Calculated properties

crystal; functional; remark; E_form (neutral, Mo-rich, Y ref. hcp Y, H ref. H₂ gas) [eV]; E_form (neutral, S-rich, Y ref. hcp Y, H ref. H₂ gas) [eV]
Y on Mo's site beside an adatom of H in free-standing monolayer 2H-MoS2; rev-vdW-DF2; "the same atoms are lower as another defect; a lower bound, as the guest's own compounds aren't counted; not checked against measurements"; 1.21; -1.46